At the DFT (r2SCAN) level, tetragonal Ag₂AlBO₄ in I4̄ shows an incompressibility of 159 GPa.